Calculated properties

| compound | space group | system | functional | E_f(V_Se) at the surface [eV] |
|---|---|---|---|---|
| Ca2Y2Se5 | P-3m1 | element: Se | r2SCAN+rVV10 | 4.37 |